Relaxed structures from a DFT study of the reaction Sr-O + HF → Sr-F + H-O of one molecule with one Sr-O bond in amorphous SrTiO3

They can include metastable forms, forms that only their symmetry keeps from distorting, and reference structures, such as a clean host or a free molecule. Many lattices were held, and may come from another functional. Learned potentials proposed many of the starting structures, and made any amorphous part.

A cell of the film after the reaction (1 F, 1 H, 63 O, 21 Sr and 21 Ti atoms), relaxed in r2SCAN+rVV10:
107
Lattice="11.9933 0.1967 -0.0699 0.2008 11.3358 -0.0047 -0.0698 -0.004 11.3715" pbc="T T T"
O 2.889 3.959 -0.013
O 8.227 6.041 -0.022
O 5.148 10.73 -0.002
O 12.013 1.965 0.11
O 6.064 4.003 0.18
O 10.321 8.759 0.475
Ti 9.349 10.213 0.559
O 1.1 10.544 0.825
Ti 6.391 10.044 1.127
O 8.355 3.327 1.266
O 6.039 8.307 1.271
Ti 11.976 0.799 1.435
Sr 3.287 9.772 1.544
O 6.342 1.469 1.649
O 10.495 11.433 1.615
O 3.252 1.063 1.779
O 2.194 7.522 1.916
Ti 6.468 3.447 2.04
Sr 10.719 3.949 1.958
O 0.654 5.21 2.023
O 8.171 10.142 2.033
Sr 8.252 7.197 2.148
Sr 2.279 3.313 2.373
Sr 4.731 6.662 2.421
O 4.711 3.201 2.611
Sr 11.81 9.164 2.583
Ti 4.773 1.206 2.682
O 5.442 10.682 2.761
O 6.724 5.183 2.934
O 0.174 1.826 2.962
Ti 1.607 6.316 3.124
Sr 8.458 0.955 3.186
O 9.424 5.469 3.419
O 9.814 8.318 3.522
O 3.038 5.335 3.631
O 4.271 8.616 3.743
O 1.309 10.671 3.667
O 7.058 2.889 3.791
Ti 8.159 4.421 4.147
O 9.521 2.936 4.256
O 0.767 7.348 4.361
O 7.093 8.162 4.379
Ti 5.746 9.508 4.379
Ti 0.918 0.936 4.46
O 2.271 2.16 4.561
Ti 8.736 9.287 4.58
O 7.465 10.699 4.608
O 4.774 1.274 4.68
Sr 5.004 4.251 4.919
O 10.236 10.629 4.976
Sr 10.707 6.71 5.285
Sr 2.479 9.023 5.321
O 11.607 4.363 5.359
Ti 10.593 2.999 5.693
O 11.745 1.548 5.796
O 7.775 4.94 5.834
Ti 3.46 1.428 5.9
O 5.198 9.835 6.039
O 2.07 0.158 6.172
O 9.227 8.594 6.199
O 4.568 6.194 6.315
Sr 6.622 0.516 6.57
O 3.479 3.252 6.611
Ti 10.456 10.132 6.69
Sr 6.974 7.315 6.811
O 11.893 8.983 7.067
O 6.321 3.069 7.236
Sr 1.27 4.204 7.188
O 9.615 3.259 7.284
O 4.361 1.136 7.524
O 11.66 6.269 7.522
O 2.619 8.077 7.49
O 8.976 10.903 7.541
Ti 0.891 0.564 7.723
Ti 7.945 3.997 7.763
Ti 3.849 6.641 7.858
Ti 4.678 2.999 8.025
O 11.447 11.429 7.981
Ti 0.852 7.319 8.109
O 0.863 2.196 8.476
O 7.956 5.585 8.477
O 5.161 7.683 8.521
O 2.154 5.93 8.633
Sr 4.232 9.96 8.653
O 4.55 4.786 8.79
O 6.626 10.906 8.793
O 8.335 8.421 8.867
O 2.003 11.054 9.03
Ti 8.24 10.188 9.117
Sr 10.365 2.096 9.447
O 7.936 3.074 9.485
Sr 9.983 6.678 9.584
O 4.459 2.505 9.819
O 0.238 7.577 9.786
Sr 12.029 10.087 10.01
O 9.594 11.148 10.267
Sr 6.558 7.485 10.377
Sr 6.395 1.312 10.583
Sr 2.313 1.533 10.628
Ti 4.409 4.326 10.631
O 10.069 4.298 10.744
F 3.144 8.458 10.696
H 4.003 7.121 10.901
Ti 8.301 4.262 11.023
O 7.592 9.856 11.022
Sr 1.708 6.246 11.186
O 4.35 6.238 11.216

A cell of the film after the reaction (1 F, 1 H, 63 O, 21 Sr and 21 Ti atoms), relaxed in r2SCAN+rVV10:
107
Lattice="11.2745 0.0599 0.3633 0.0563 11.0389 -0.1256 0.3775 -0.1313 12.0262" pbc="T T T"
Ti 0.371 0.625 0.064
Sr 3.319 2.101 0.3
O 2.086 10.961 0.41
O 0.633 2.501 0.573
O 2.426 8.254 0.555
Sr 8.635 10.27 0.566
O 5.004 9.78 0.75
O 5.533 3.679 0.764
O 7.13 1.162 0.922
O 5.753 6.47 1.244
Sr 3.29 5.962 1.283
O 0.635 5.254 1.393
Ti 6.092 8.359 1.414
Ti 3.239 9.558 1.429
O 8.042 4.884 1.536
Sr 9.081 2.473 1.698
Ti 9.769 5.593 1.673
Sr 0.222 8.756 1.733
O 10.536 0.254 1.953
Ti 0.919 3.562 2.26
O 2.71 3.551 2.259
Ti 6.335 5.014 2.346
O 4.214 1.4 2.586
O 7.196 9.181 2.561
O 9.936 7.027 2.748
O 4.167 8.303 2.688
O 2.142 9.844 2.896
O 10.098 4.321 3.09
Sr 6.386 0.449 3.212
O 0.384 1.994 3.231
O 6.401 3.194 3.213
O 4.608 5.054 3.234
Ti 4.508 3.052 3.267
O 1.135 7.331 3.71
O 6.999 6.021 3.76
Ti 10.378 0.38 3.908
O 8.756 1.135 3.969
Ti 11.119 6 4.095
Ti 2.767 8.271 4.056
O 10.312 9.658 4.063
O 0.883 4.428 4.172
Sr 8.341 8.151 4.534
Sr 2.648 0.629 4.684
Ti 5.377 6.417 4.822
O 3.551 6.882 4.949
O 4.177 2.685 5.005
Sr 8.021 4.072 4.977
O 5.211 0.188 5.283
Ti 11.417 2.698 5.425
O 10.068 6.38 5.438
O 2.588 9.355 5.468
O 11.117 0.771 5.648
O 6.152 7.802 5.683
Sr 2.909 4.663 5.81
O 1.548 2.694 6.109
O 5.362 5.224 6.077
O 9.948 3.242 6.241
O 6.888 2.445 6.327
Ti 5.207 1.594 6.398
Sr 11.465 8.828 6.376
O 9.117 9.411 6.777
Sr 8.809 0.922 6.872
Sr 4.755 9.514 6.892
O 1.087 6.471 7.066
O 3.548 0.883 7.339
O 7.777 4.78 7.387
Sr 10.149 5.192 7.709
O 6.018 0.555 7.918
O 4.982 2.933 7.988
Sr 6.262 6.563 7.959
Ti 6.874 3.407 8.061
Sr 1.47 1.871 8.307
O 6.774 8.895 8.335
Ti 2.217 6.478 8.414
O 3.714 7.66 8.429
Ti 8.522 8.847 8.376
O 2.902 4.77 8.454
O 10.396 0.964 8.841
O 8.193 2.403 8.832
O 8.893 7.099 8.791
O 11.588 9.319 8.906
Ti 4.573 0.988 8.998
H 4.317 7.583 9.245
O 6.04 4.526 9.539
O 4.219 10.402 9.473
Ti 4.199 3.961 9.592
O 10.873 3.552 9.663
O 3.331 2.305 9.855
O 9.014 9.823 9.945
Ti 10.848 10.626 9.877
O 1.396 6.724 9.957
Ti 9.623 2.34 10.062
O 1.172 0.367 10.245
F 5.413 7.386 10.276
Sr 2.37 9.174 10.326
Sr 6.317 9.83 10.514
Sr 10.445 7.632 10.577
O 5.731 1.438 10.695
Sr 1.119 4.463 10.987
O 3.602 4.533 11.188
O 8.393 3.167 11.317
Sr 7.435 5.678 11.293
O 10.127 1.115 11.473
O 11.264 9.633 11.729
Ti 6.846 2.309 11.851
O 10.273 5.729 11.926
O 7.626 8.185 12.032

A cell of the film after the reaction (1 F, 1 H, 63 O, 21 Sr and 21 Ti atoms), relaxed in r2SCAN+rVV10:
107
Lattice="11.5329 0.0916 -0.0986 0.0963 11.2279 0.1256 -0.1031 0.1355 11.4863" pbc="T T T"
Ti 9.376 8.408 0.125
O 10.238 3.573 0.249
O 8.084 9.836 0.287
Sr 5.67 0.068 0.432
Sr 7.637 3.314 0.379
Ti 3.636 8.896 0.397
Ti 4.34 3.151 0.561
O 5.48 4.648 0.935
O 0.187 10.978 0.91
O 9.732 6.734 0.951
O 3.871 7.082 1.045
O 8.635 1.099 1.147
Ti 10.164 4.987 1.415
Sr 1.5 6.657 1.442
O 1.671 9.084 1.52
O 4.487 1.807 1.724
Sr 2.324 0.546 1.811
O 0.924 2.629 1.779
O 4.159 9.952 1.787
Ti 8.513 10.689 1.999
O 6.276 7.045 2.15
O 9.795 9.209 2.056
O 3.152 4.461 2.17
Ti 4.878 5.941 2.284
O 8.771 4.598 2.407
Ti 0.199 9.541 2.511
O 0.039 4.919 2.731
O 6.865 10.734 2.695
Sr 10.398 1.809 2.788
Ti 1.818 3.701 3.075
Sr 8.457 7.151 3.162
O 0.297 8.111 3.617
O 0.558 10.922 3.619
Sr 5.186 9.149 3.707
O 7.351 2.112 3.788
O 5.718 4.76 3.779
O 9.163 11.191 3.786
Sr 4.93 2.508 3.943
O 4.07 6.719 3.87
O 2.462 2.309 4.064
Ti 7.363 0.472 4.373
O 10.488 3.307 4.636
O 1.617 4.849 4.618
Ti 11.248 4.86 4.738
O 5.489 0.219 4.812
O 7.641 9.087 4.824
O 9.912 6.135 4.919
Sr 8.122 4.129 5.005
Ti 5.372 5.987 5.09
Sr 10.218 9.431 5.141
O 7.117 6.543 5.19
Sr 1.951 7.32 5.262
Sr 1.895 0.251 5.415
O 3.196 9.407 5.422
O 5.038 7.66 6.131
O 7.588 0.921 6.239
Ti 7.108 8.183 6.265
O 4.946 2.363 6.468
Sr 2.647 3.72 6.538
O 5.071 5.086 6.644
Ti 5.529 0.711 6.712
O 11.458 5.013 6.665
O 11.511 7.801 6.713
O 11.401 10.859 6.679
Ti 10.292 6.447 6.868
Ti 4.227 9.384 6.913
O 6.121 9.723 7.005
O 8.754 8.026 7.081
O 1.383 1.715 7.297
O 8.56 5.262 7.346
O 2.765 6.062 7.317
O 3.935 11.166 7.406
O 9.923 1.934 7.611
Ti 11.453 0.944 7.741
Ti 4.412 6.606 7.772
Ti 8.189 1.179 8.095
O 6.451 7.161 8.323
O 3.699 8.31 8.258
O 6.271 0.865 8.448
Sr 10.458 9.146 8.518
Sr 5.944 3.539 8.627
F 3.468 3.466 8.733
Ti 8.128 6.438 8.758
O 10.27 6.524 8.762
Sr 10.027 3.996 8.981
O 8.907 10.924 8.951
Sr 1.34 6.654 9.19
Sr 2.754 1.286 9.327
Sr 6.811 9.651 9.333
O 8.154 2.424 9.458
H 3.82 4.907 9.458
O 4.417 5.688 9.495
O 0.444 10.972 9.498
O 0.268 2.444 9.992
O 7.639 5.219 9.977
O 8.36 7.921 10.124
Sr 9.935 0.97 10.694
O 1.918 8.402 10.731
O 5.349 2.547 10.839
O 10.794 9.065 10.894
O 5.035 9.197 10.916
O 0.797 5.178 11.118
Sr 5.943 6.841 11.051
Ti 1.027 10.045 11.116
O 2.689 10.867 11.189
O 2.594 2.905 11.285
Ti 0.789 3.408 11.414

A cell of the film after the gas was taken out (63 O, 21 Sr and 21 Ti atoms), relaxed in r2SCAN+rVV10:
105
Lattice="11.5329 0.0916 -0.0986 0.0963 11.2279 0.1256 -0.1031 0.1355 11.4863" pbc="T T T"
O 10.214 3.518 0.244
Ti 9.374 8.435 0.151
O 8.064 9.846 0.349
Ti 4.328 3.214 0.445
Sr 7.643 3.32 0.43
Ti 3.647 8.898 0.407
Sr 5.654 0.079 0.455
O 5.482 4.654 0.861
O 9.831 6.777 0.959
O 3.86 7.075 0.975
O 0.206 11.025 0.994
O 8.641 1.101 1.185
Ti 10.209 4.982 1.344
Sr 1.492 6.67 1.499
O 1.69 9.107 1.535
O 1.055 2.585 1.646
O 4.394 1.883 1.654
O 4.191 9.922 1.817
Sr 2.354 0.463 1.933
O 3.159 4.479 2.14
O 6.299 7.058 2.078
O 9.781 9.252 2.139
Ti 8.489 10.713 2.064
Ti 4.915 5.966 2.25
O 8.806 4.639 2.348
Ti 0.196 9.515 2.535
Sr 10.498 1.782 2.736
O 0.063 4.809 2.693
O 6.833 10.813 2.755
Ti 1.834 3.689 3.015
Sr 8.482 7.124 3.147
O 0.318 8.033 3.559
O 7.265 2.199 3.746
O 5.722 4.787 3.699
O 0.552 10.841 3.716
O 4.104 6.754 3.82
Sr 5.217 9.17 3.77
Sr 4.861 2.567 3.931
O 9.123 11.287 3.853
O 2.415 2.276 4.039
Ti 7.322 0.594 4.394
O 10.495 3.274 4.611
O 1.644 4.837 4.562
Ti 11.26 4.83 4.697
O 7.668 9.036 4.812
O 5.442 0.319 4.871
O 9.935 6.094 4.899
Sr 8.158 4.121 5.029
Ti 5.395 5.99 5.059
O 7.155 6.49 5.182
Sr 10.228 9.496 5.16
Sr 1.97 7.301 5.258
Sr 1.948 0.224 5.51
O 3.223 9.37 5.489
O 5.1 7.625 6.107
O 7.522 1.126 6.256
Ti 7.144 8.141 6.267
Sr 2.541 3.756 6.52
O 5.077 4.985 6.547
O 4.668 2.301 6.743
O -0.013 4.905 6.712
O 11.525 7.823 6.651
O 11.451 10.904 6.75
Ti 5.461 0.7 6.792
Ti 10.358 6.445 6.854
Ti 4.272 9.262 6.975
O 6.153 9.708 6.994
O 8.806 8.011 7.08
O 2.729 6.012 7.27
O 1.467 1.737 7.391
O 8.613 5.257 7.355
O 3.949 11.04 7.52
O 9.947 1.952 7.634
Ti 4.423 6.419 7.809
Ti -0.038 0.902 7.916
Ti 8.205 1.193 8.096
O 6.534 7.154 8.286
O 3.769 8.177 8.316
O 6.288 0.817 8.481
Sr 10.535 9.132 8.546
Sr 6.041 3.608 8.64
Ti 8.192 6.463 8.75
O 10.363 6.527 8.741
O 8.938 10.919 8.911
Sr 10.014 4.008 9.028
Sr 2.923 1.23 9.317
O 4.499 5.483 9.317
Sr 1.486 6.599 9.266
Sr 6.847 9.647 9.335
O 8.155 2.412 9.474
O 0.47 10.998 9.547
O 0.251 2.432 9.962
O 7.7 5.239 9.982
O 8.427 7.948 10.12
Sr 9.923 0.94 10.723
O 1.902 8.468 10.722
O 5.316 2.521 10.756
O 2.656 3.179 10.937
Sr 5.847 6.802 10.911
O 5.023 9.233 10.901
O 10.767 9.192 10.955
O 0.667 5.203 11.185
Ti 1.044 10.102 11.162
O 2.709 10.94 11.239
Ti 0.838 3.414 11.347

A cell of the film with the gas or its products, at a minimum along the reaction's path (1 F, 1 H, 63 O, 21 Sr and 21 Ti atoms), relaxed in r2SCAN+rVV10:
107
Lattice="11.9933 0.1967 -0.0699 0.2008 11.3358 -0.0047 -0.0698 -0.004 11.3715" pbc="T T T"
O 2.865 3.906 -0.01
O 11.909 1.916 0.098
O 6.154 3.935 0.146
O 5.063 10.542 0.074
O 10.217 8.647 0.497
Ti 9.355 10.173 0.58
O 1.214 10.587 0.715
O 8.45 3.348 1.212
Ti 6.396 10.012 1.19
O 6.183 8.265 1.387
Ti 0.034 0.549 1.503
Sr 10.875 3.855 1.58
O 10.58 11.316 1.634
O 6.423 1.5 1.657
O 3.37 1.132 1.815
Sr 3.267 9.922 1.843
Ti 6.555 3.477 1.944
O 0.706 5.263 1.89
O 2.222 7.53 1.967
Sr 8.398 7.213 2.116
O 8.206 10.127 2.067
Sr 2.352 3.38 2.38
Sr 4.726 6.691 2.44
Sr 11.872 9.102 2.495
O 4.825 3.301 2.595
Ti 4.872 1.294 2.734
O 5.506 10.746 2.817
O 0.242 1.867 2.88
O 6.969 5.177 2.872
Sr 8.533 0.933 3.173
Ti 1.571 6.27 3.207
O 9.734 5.429 3.389
O 3.093 5.389 3.634
O 9.881 8.351 3.577
O 1.327 10.744 3.551
O 7.134 2.863 3.811
H 10.557 5.064 3.769
O 4.324 8.676 3.797
Ti 8.201 4.306 4.127
O 9.649 2.942 4.157
O 0.833 7.534 4.335
Ti 0.969 1.018 4.403
O 2.378 2.124 4.449
Ti 5.809 9.562 4.429
F 0.532 4.917 4.542
O 7.149 8.197 4.458
Ti 8.776 9.298 4.629
O 4.882 1.395 4.702
O 7.529 10.736 4.653
Sr 5.05 4.247 4.965
O 10.268 10.723 5.044
Sr 2.47 9.061 5.334
Sr 10.868 6.851 5.423
O 7.705 4.838 5.743
O 11.931 1.818 5.797
Ti 10.32 2.781 5.835
Ti 3.52 1.443 5.898
O 5.214 9.949 6.05
O 2.104 0.19 6.129
O 9.29 8.606 6.239
O 10.698 4.38 6.272
O 4.655 6.199 6.339
Sr 6.795 0.674 6.602
O 3.376 3.24 6.62
Ti 10.501 10.169 6.739
Sr 7.043 7.263 6.868
Sr 1.093 4.236 6.959
O 8.977 2.454 7.098
O 6.167 3.186 7.222
O 11.939 9.046 7.166
O 4.413 1.15 7.481
O 2.68 8.12 7.511
O 11.696 6.393 7.636
O 9.017 10.819 7.631
Ti 0.931 0.672 7.681
Ti 7.84 3.854 7.73
O 11.257 0.222 7.9
Ti 3.891 6.637 7.862
Ti 4.554 3.057 8.079
Ti 0.959 7.359 8.198
O 8.1 5.469 8.38
Sr 4.308 10.075 8.389
O 0.889 2.26 8.493
O 5.154 7.74 8.535
O 2.189 5.908 8.551
O 6.637 10.938 8.777
O 4.557 4.828 8.85
O 8.232 8.37 8.933
O 2.027 11.086 8.959
Ti 8.205 10.141 9.16
Sr 10.266 2.02 9.397
O 7.855 3.017 9.474
Sr 9.998 6.698 9.572
O 4.406 2.46 9.798
O 0.436 7.669 9.898
Sr 12.02 10.171 9.92
O 9.64 11.076 10.282
Sr 6.396 7.442 10.468
Sr 6.3 1.27 10.589
Sr 2.269 1.549 10.624
O 10.048 4.275 10.595
Ti 4.402 4.424 10.721
Ti 8.276 4.262 10.948
O 7.559 9.954 11.062
O 8.145 6.028 11.296
O 4.345 6.125 11.324
Sr 1.806 6.191 11.266

A cell of the film after the reaction (1 F, 1 H, 63 O, 21 Sr and 21 Ti atoms), relaxed in r2SCAN+rVV10:
107
Lattice="11.9933 0.1967 -0.0699 0.2008 11.3358 -0.0047 -0.0698 -0.004 11.3715" pbc="T T T"
O 2.882 3.886 0.003
O 5.029 10.684 0.041
O 11.928 1.933 0.054
O 6.151 3.905 0.125
O 10.205 8.69 0.462
Ti 9.341 10.208 0.564
O 1.169 10.584 0.754
Ti 6.344 10.108 1.14
O 8.437 3.377 1.256
O 6.029 8.367 1.291
Ti 11.982 0.785 1.388
O 6.415 1.471 1.645
O 10.521 11.371 1.619
O 3.332 1.117 1.836
Sr 10.836 3.942 1.829
Ti 6.536 3.489 1.945
Sr 3.241 9.911 1.862
O 0.72 5.259 1.965
Sr 8.18 7.319 1.971
O 2.216 7.534 2.002
O 8.2 10.062 2.062
Sr 2.344 3.373 2.401
Sr 4.698 6.71 2.41
O 4.803 3.267 2.588
Sr 11.816 9.139 2.594
Ti 4.852 1.294 2.722
O 6.852 5.205 2.826
O 5.501 10.746 2.821
O 0.254 1.819 2.883
Sr 8.494 0.938 3.161
O 9.611 5.585 3.296
Ti 1.59 6.271 3.255
H 9.801 6.573 3.392
O 9.84 8.1 3.524
O 3.136 5.395 3.619
O 1.386 10.679 3.631
O 7.15 2.915 3.777
O 4.324 8.672 3.804
O 9.671 3.04 4.097
Ti 8.212 4.399 4.057
Ti 0.989 0.969 4.412
O 0.808 7.522 4.371
O 7.131 8.16 4.397
Ti 5.815 9.55 4.407
O 2.376 2.112 4.474
Ti 8.793 9.204 4.582
O 4.9 1.394 4.692
F 0.715 4.904 4.689
O 7.593 10.674 4.653
Sr 5.062 4.268 4.933
O 10.347 10.524 4.93
Sr 2.483 9.033 5.344
Sr 10.917 6.67 5.486
O 7.753 4.893 5.681
O 11.872 1.713 5.755
Ti 10.325 2.773 5.784
Ti 3.542 1.45 5.895
O 5.251 9.942 6.037
O 2.138 0.181 6.162
O 9.29 8.518 6.188
O 4.646 6.2 6.334
O 10.762 4.3 6.383
Sr 6.819 0.673 6.563
O 3.412 3.25 6.616
Ti 10.529 10.092 6.689
Sr 7.053 7.268 6.841
O 8.957 2.41 7.006
Sr 1.144 4.203 7.047
O 6.214 3.22 7.207
O 11.915 8.977 7.191
O 4.461 1.165 7.465
O 2.671 8.104 7.526
O 9.034 10.748 7.551
Ti 0.942 0.615 7.69
Ti 7.897 3.857 7.701
O 11.72 6.346 7.708
Ti 3.902 6.637 7.864
O 11.468 11.494 7.872
Ti 4.598 3.077 8.061
Ti 0.98 7.327 8.245
O 8.18 5.486 8.289
Sr 4.33 10.104 8.364
O 0.886 2.208 8.492
O 5.162 7.769 8.496
O 2.22 5.898 8.604
O 6.67 10.978 8.743
O 4.598 4.842 8.841
O 8.224 8.386 8.948
O 2.033 11.045 8.979
Ti 8.226 10.165 9.127
Sr 10.346 2.068 9.382
O 7.942 3.058 9.456
Sr 9.999 6.715 9.594
O 4.417 2.472 9.771
O 0.456 7.659 9.938
Sr 12.004 10.151 9.937
O 9.639 11.104 10.244
Sr 6.356 7.455 10.422
Sr 6.347 1.322 10.556
Sr 2.327 1.507 10.647
O 10.083 4.314 10.679
Ti 4.408 4.416 10.714
Ti 8.318 4.265 10.977
O 7.539 10.038 11.046
O 8.098 6.037 11.243
O 4.34 6.122 11.309
Sr 1.794 6.165 11.312

A cell of the film with the gas or its products, at a minimum along the reaction's path (1 F, 1 H, 63 O, 21 Sr and 21 Ti atoms), relaxed in r2SCAN+rVV10:
107
Lattice="11.2745 0.0599 0.3633 0.0563 11.0389 -0.1256 0.3775 -0.1313 12.0262" pbc="T T T"
Ti 0.311 0.703 0.101
Sr 3.253 2.064 0.394
O 6.955 1.252 0.468
Sr 8.597 10.285 0.456
O 1.996 10.99 0.486
O 0.636 2.544 0.624
O 2.365 8.274 0.561
O 4.864 9.926 0.705
O 5.64 3.776 0.839
O 5.73 6.563 1.157
Ti 5.972 8.475 1.305
O 0.661 5.284 1.385
Sr 3.212 6.009 1.392
Ti 3.145 9.59 1.437
O 8.085 5.097 1.514
Ti 9.856 5.683 1.634
Sr 8.84 2.574 1.728
Sr 0.144 8.81 1.713
O 10.423 0.272 1.952
Ti 0.864 3.591 2.292
Ti 6.361 5.165 2.261
O 2.665 3.547 2.412
O 7.162 9.221 2.428
O 4.26 1.452 2.572
O 4.109 8.376 2.677
O 9.938 7.061 2.783
O 2.045 9.864 2.925
O 10.083 4.343 3.019
Sr 6.363 0.441 3.135
O 0.279 2.005 3.25
Ti 4.648 3.102 3.23
O 6.523 3.248 3.175
O 4.647 5.081 3.199
O 6.975 6.153 3.722
Ti 10.265 0.428 3.884
O 8.642 1.155 3.938
O 1.021 7.384 3.869
Ti 2.679 8.335 4.092
O 10.206 9.706 4.076
O 0.771 4.451 4.205
Ti 11.011 6.029 4.157
Sr 8.284 8.202 4.548
Sr 2.705 0.714 4.621
Ti 5.377 6.517 4.79
O 3.53 6.911 4.887
O 4.343 2.694 4.972
Sr 7.925 4.183 5.093
O 5.347 0.222 5.312
Ti 11.35 2.703 5.427
O 9.84 6.225 5.424
Sr 2.957 4.614 5.539
O 2.595 9.447 5.468
O 10.994 0.764 5.681
O 6.116 7.853 5.758
O 1.588 2.621 5.953
O 5.429 5.244 5.959
O 9.917 3.238 6.331
Ti 5.279 1.629 6.407
O 6.954 2.432 6.442
Sr 11.364 9.324 6.379
O 8.899 9.357 6.912
Sr 8.753 0.888 6.985
H 0.955 6.327 7.025
Sr 4.748 9.584 6.962
O 3.497 0.999 7.263
O 1.569 5.587 7.267
O 7.683 4.737 7.583
Sr 10.016 5.202 7.788
F 11.107 7.367 7.766
O 5.904 0.645 8.042
Sr 6.047 6.497 7.989
O 5.022 3.074 8.054
Sr 1.295 1.924 8.191
Ti 6.871 3.315 8.245
O 3.464 8.009 8.286
Ti 8.322 8.758 8.528
O 0.518 9.581 8.524
Ti 2.65 6.503 8.58
O 6.559 8.852 8.646
O 10.341 1.047 8.883
Ti 4.324 1.209 8.943
O 4.011 5.377 8.879
O 8.058 2.217 9.134
O 8.649 7.023 9.055
O 3.056 2.596 9.672
O 10.847 3.618 9.678
O 4.125 10.717 9.666
Ti 4.436 3.903 9.945
O 9.057 9.825 9.901
Ti 10.862 10.722 9.911
O 6.335 4.299 9.979
O 1.672 6.707 10.044
Ti 9.623 2.403 10.184
Sr 10.748 7.668 10.243
O 1.144 0.553 10.323
Sr 2.406 9.275 10.289
Sr 6.337 10.44 10.53
O 5.372 1.959 10.613
Sr 1.184 4.431 10.991
Sr 7.808 5.885 11.268
O 8.556 3.379 11.426
O 10.094 1.171 11.546
O 3.642 4.409 11.466
Ti 6.811 2.661 11.605
O 11.242 9.67 11.674
O 7.356 8.389 11.845
O 10.354 5.99 11.908

A cell of the film after the reaction (1 F, 1 H, 63 O, 21 Sr and 21 Ti atoms), relaxed in r2SCAN+rVV10:
107
Lattice="11.2745 0.0599 0.3633 0.0563 11.0389 -0.1256 0.3775 -0.1313 12.0262" pbc="T T T"
Ti 0.338 0.683 0.13
Sr 3.262 2.1 0.306
Sr 8.629 10.242 0.539
O 2.026 10.998 0.503
O 0.606 2.545 0.629
O 2.372 8.273 0.578
O 6.995 1.164 0.704
O 4.891 9.87 0.718
O 5.512 3.746 0.878
O 5.744 6.534 1.178
O 0.656 5.286 1.413
Sr 3.248 5.993 1.375
Ti 5.998 8.441 1.36
O 8.08 5.001 1.523
Ti 3.17 9.577 1.461
Sr 8.971 2.526 1.724
Ti 9.832 5.654 1.668
Sr 0.167 8.791 1.762
O 10.445 0.279 1.983
Ti 0.896 3.584 2.304
O 2.694 3.556 2.311
Ti 6.355 5.126 2.302
O 7.171 9.21 2.486
O 4.245 1.44 2.557
O 4.121 8.35 2.698
O 9.932 7.044 2.796
O 2.074 9.862 2.945
O 10.1 4.326 3.06
Sr 6.383 0.465 3.164
Ti 4.601 3.096 3.212
O 6.485 3.243 3.186
O 4.64 5.089 3.219
O 0.354 1.993 3.284
O 6.986 6.127 3.73
O 1.042 7.388 3.832
Ti 10.3 0.44 3.92
O 8.691 1.202 3.966
Ti 2.69 8.315 4.12
O 10.213 9.718 4.1
O 0.85 4.429 4.2
Ti 11.07 6.008 4.158
Sr 2.707 0.696 4.634
Sr 8.294 8.176 4.585
Ti 5.363 6.488 4.796
O 3.519 6.894 4.92
O 4.286 2.688 4.963
Sr 8.021 4.163 4.995
O 5.318 0.223 5.303
O 9.918 6.221 5.433
Ti 11.397 2.718 5.464
O 2.578 9.427 5.502
O 11.026 0.771 5.711
O 6.102 7.842 5.744
Sr 2.984 4.615 5.753
O 5.383 5.238 5.981
O 1.588 2.642 6.068
O 9.942 3.259 6.308
Ti 5.278 1.647 6.381
O 6.934 2.486 6.358
Sr 11.341 9.377 6.401
H 0.691 6.639 6.931
O 8.867 9.375 6.894
Sr 8.711 0.918 6.976
O 1.387 5.952 7.046
Sr 4.771 9.585 6.953
O 3.554 0.944 7.306
O 7.662 4.879 7.375
Sr 9.978 5.194 7.813
F 10.785 7.517 7.848
O 6.009 0.622 7.994
O 5.031 3.015 8.008
Sr 5.94 6.541 8.005
Ti 6.886 3.475 8.1
Sr 1.383 1.813 8.263
O 3.595 7.951 8.37
O 3.626 5.167 8.536
Ti 2.515 6.58 8.468
Ti 8.346 8.704 8.508
O 6.592 8.853 8.639
O 0.567 9.598 8.561
O 10.333 1.023 8.9
Ti 4.472 1.161 8.949
O 8.231 2.524 8.883
O 8.562 6.97 9.127
O 3.183 2.478 9.748
O 10.905 3.594 9.722
O 6.192 4.567 9.693
O 4.21 10.684 9.691
Ti 4.379 3.974 9.766
O 9.078 9.769 9.907
Ti 10.855 10.699 9.949
O 1.585 6.736 9.964
Ti 9.64 2.4 10.129
Sr 10.654 7.666 10.334
Sr 2.436 9.273 10.313
O 1.153 0.536 10.362
O 5.595 1.893 10.608
Sr 6.386 10.318 10.581
Sr 1.18 4.493 11.012
O 3.654 4.538 11.306
Sr 7.731 5.822 11.267
O 8.434 3.278 11.382
O 10.066 1.145 11.528
O 11.257 9.662 11.715
Ti 6.808 2.513 11.822
O 10.335 5.925 11.932
O 7.41 8.345 11.91
